lanthanum and vanadium co-doped ZrO$_{2}$, antipolar orthorhombic phase (Pbca), at 9.38% and 9.38% of cation sites, respectively, stress-free, one quasi-random Zr26La3V3O64 cell / DFT-LDA (remark: not checked against measurements) / pseudocubic short-axis length: 5.010 Å / intermediate axis length of the pseudocubic unit cell: 5.058 Å / length of the longest pseudocubic cell edge: 5.222 Å